Calculated properties

Calculations on the (11-20) surface of CuPt-ordered InGaAs2 in R3m (8.3 Å film) with revTPSS yield an electron affinity χ of 3.9 eV.

Calculations on the HfTi5N6 (100) surface in C2/m, monoclinic (12.9 Å film) with PET-OMat-S (machine-learned potential) yield a surface energy γ of 1.4 J/m^2.